| crystal | system | theory | remark | adsorption energy before reaction (negative if bound) [eV] | reaction energy relative to the separated reactants [eV] |
|---|---|---|---|---|---|
| hydrogen-passivated silicon (110) surface outside the reaction site | reaction Si3H8(g) → SiH(SiH3)2* + H* (dissociative adsorption) at two bonded surface atoms (bare Si and bare Si), 1.25 nm² cell | RPBE//r2SCAN+rVV10 | not checked against measurements | 0.24 | -1.52 |